First-principles data

| Formula | Case | Method | Remark | Gibbs free energy barrier at 25 °C (largest rise from the reactants or any preceding minimum) [kJ mol⁻¹] | Common logarithm of the transition-state theory (TST) rate per bond per second in pure water at 25 °C |
|---|---|---|---|---|---|
| the aqueous cleavage of the Sc-O bond of Sc(OH)2(H2O)-OSc(OH)2(H2O) (a cluster model of Sc2O3) by water | 3 further explicit waters, in pure water, hydrolysis | PBE0-D3(BJ)/SMD//B3LYP-D4 | this method missed its lab check; the metal has fewer neighbors than in many solids, so may react far more easily than its film; the metal may hold too few waters; ωB97M-V's barriers on metals are below measured ones; forms with a further bridge, which can be much lower, were left out | 35.0 | 6.7 |